With r2SCAN+rVV10, we obtain for the (010) C24H26Cd2N4O10 surface (P-1, No. 2) (H (out of HO) termination above H (out of CH2O2), CH (out of CH2), H (out of CH2), Cd, CHO2 (out of CH2O2), O (out of HO) and HN) an outer atoms move out from slab middle (H) of -0.01 Å.
Calculations on the (100) surface of BaAuGa (P213) (ending in Ga over Ba) with r2SCAN yield a work function of 2.9 eV.